formula, case, functional, remark, result
amorphous Si3N4 with 4.3×10¹⁴ cm⁻² NH2 and 4.3×10¹⁴ cm⁻² NH, "reaction C11H19O2* + H2O → Hthd + OH* at a full inhibitor layer of 2,2,6,6-tetramethyl-3,5-heptanedione (enol) (bound by Hthd + NH2* → C11H19O2* + NH3; 1.7 per nm²), at a gas pressure of 10 Pa, in a 1.16 nm² simulation cell", transition-state theory on HSE06-D3(BJ)//r²SCAN+rVV10, r2SCAN+rVV10 missed its lab check on layers' densities and losses; its edge-sharing tetrahedra may be unusually reactive; one patch of a glass that a learned potential made; the slab has a lower form, log10 of the probability of reaction per gas-surface collision at 250 °C -11.3
"amorphous MoO3 slab with a surface OH density of 4.1 per nm², modeling the native oxide on molybdenum", "reaction O-H* + MoCl5 → O-MoCl4* + HCl at a full inhibitor layer of acetic acid (bound by AcOH + OH* → C2H3O2* + H2O; 4.1 per nm²), less one molecule per cell,, at a gas pressure of 10 Pa, in a 1.46 nm² simulation cell", transition-state theory on r²SCAN+rVV10, "not checked against measurements; a structure isn't fully relaxed; from a constrained structure, not a true saddle; one patch of a glass that a learned potential made; the products lie above the transition state; the reference layer relaxed to a lower form; with estimated vibrations", log10 of the probability of reaction per gas-surface collision at 400 °C -1.7
bare amorphous HfO2 substrate, "reaction Mo(PhEt)2 → Mo(PhEt)* + PhEt (Mo(PhEt)2 = bis(ethylbenzene)molybdenum), at a gas pressure of 10 Pa, in a 1.19 nm² simulation cell", transition-state theory on HSE06-D3(BJ)//r²SCAN+rVV10, r2SCAN+rVV10 missed its lab check on sticking probabilities; a higher saddle may lie on the way; a lower path may exist; an unconfirmed saddle; an upper limit; one patch of a glass that a learned potential made, log10 of the probability of reaction per gas-surface collision at 250 °C -7.9
bare Ru(0001), "reaction [C4H9O3Si]H* + RuO4 → [C4H9O3Si]RuO3(OH)* at a full inhibitor layer of butyltrihydroxysilane (bound by Si(nBu)(OH)3 → SiC4H11O3* + ½ H2; 5.1 per nm²), less one molecule per cell,, 1.57 nm² cell, gas at 10 Pa", transition-state theory on rev-vdW-DF2//r²SCAN+rVV10, "not checked against measurements; from a constrained structure, not a true saddle; the reference layer relaxed to a lower form; the top may be a constrained point on the way into the layer; with estimated vibrations", log10 of the probability of reaction per gas-surface collision at 250 °C 0.0
bare amorphous Al2O3, "reaction Hf(OtBu)4 → Hf(OtBu)3* + OtBu* (Hf(OtBu)4 = tetrakis(tert-butoxo)hafnium), 1.11 nm² cell, gas at 10 Pa", transition-state theory on r²SCAN+rVV10, this method missed its lab check on sticking probabilities; an upper limit; no saddle was found; one patch of a glass that a learned potential made, log10 of the probability of reaction per gas-surface collision at 250 °C 0.0
"clean (010) surface of orthorhombic NiSi (Pnma, b < a and b < c)", "reaction [C4H9S]* + Hf(NMe2)4 → NMe2* + [C4H9S]Hf(NMe2)3 (Hf(NMe2)4 = tetrakis(dimethylamido)hafnium) at a full inhibitor layer of butanethiol (bound by BuSH → C4H9S* + H*; 4.4 per nm²), less one molecule per cell,, at a gas pressure of 10 Pa, in a 1.13 nm² simulation cell", transition-state theory on rev-vdW-DF2//r²SCAN+rVV10, "not checked against measurements; from a constrained structure, not a true saddle; the reference layer relaxed to a lower form; the slab has a lower form; with estimated vibrations", log10 of the probability of reaction per gas-surface collision at 250 °C -28.5
clean Mo(110) surface, "reaction MoCl5 → MoCl4* + Cl* at a full inhibitor layer of iodoethane (bound by EtI → C2H5* + I*; 2.6 per nm²), less one molecule per cell,, at a gas pressure of 10 Pa, in a 1.54 nm² simulation cell", transition-state theory on r²SCAN+rVV10, "not checked against measurements; an upper limit; the inhibitors move aside, over an unknown barrier; with estimated vibrations", log10 of the probability of reaction per gas-surface collision at 400 °C 0.0
TiN(100) (clean surface), "reaction [C4H9S]* + InMe3 → Me* + [C4H9S]InMe2 (InMe3 = trimethylindium) at a full inhibitor layer of butanethiol (bound by BuSH → C4H9S* + ½ H2; 5.6 per nm²), at a gas pressure of 10 Pa, in a 1.78 nm² simulation cell", transition-state theory on optB88-vdW//r²SCAN+rVV10, "not checked against measurements; from a constrained structure, not a true saddle; the constraint may raise the top; the reference layer relaxed to a lower form; with estimated vibrations", log10 of the probability of reaction per gas-surface collision at 250 °C -21.6
NiAl(110) (clean surface), "reaction [C4H9S]* + MoCl5 → Cl* + [C4H9S]MoCl4 at a full inhibitor layer of butanethiol (bound by BuSH → C4H9S* + ½ H2; 6.5 per nm²), at a gas pressure of 10 Pa, in a 0.92 nm² simulation cell", transition-state theory on rev-vdW-DF2//r²SCAN+rVV10, "not checked against measurements; an inhibitor lifts off the surface, over an unknown barrier; from a constrained structure, not a true saddle; includes a rearrangement of the surface; the top is only an upper limit; the top may be a constrained point on the way into the layer; with estimated vibrations", log10 of the probability of reaction per gas-surface collision at 400 °C -15.2
amorphous SiO2 with 4.1 OH per 100 Å² of surface, "reaction C8H18O3P* + H2O → OctPO3H2 + OH* at a full inhibitor layer of octylphosphonic acid (bound by OctPO3H2 + OH* → PC8H18O3* + H2O; 4.1 per nm²), at a gas pressure of 10 Pa, in a 1.45 nm² simulation cell", transition-state theory on r²SCAN+rVV10, this method missed its lab check on layers' densities and losses; a higher saddle may lie on the way; no saddle was found; one patch of a glass that a learned potential made; the reference surface relaxed to a lower form; the slab has a lower form, log10 of the probability of reaction per gas-surface collision at 250 °C -5.6
bare C54-TiSi2(001), "reaction MoO2Cl2 → MoO2Cl* + Cl* at a full inhibitor layer of bis(dimethylamino)dimethylsilane (bound by SiMe2(NMe2)2 → SiC4H12N* + C2H6N*; 1.3 per nm²), less one molecule per cell,, 1.57 nm² cell, gas at 10 Pa", transition-state theory on optB88-vdW//r²SCAN+rVV10, not checked against measurements; an upper limit; its electronic state is in doubt; the slab has a lower form; with estimated vibrations, log10 of the probability of reaction per gas-surface collision at 400 °C 0.0
clean W(110) surface, "reaction Mo(CO)6 → Mo(CO)5* + CO* at a full inhibitor layer of trimethoxy(phenyl)silane (bound by SiPh(OMe)3 → SiC9H13O3* + ½ H2; 1.3 per nm²), less one molecule per cell,, at a gas pressure of 10 Pa, in a 1.48 nm² simulation cell", transition-state theory on optB88-vdW//r²SCAN+rVV10, not checked against measurements; an upper limit; with estimated vibrations, log10 of the probability of reaction per gas-surface collision at 250 °C 0.0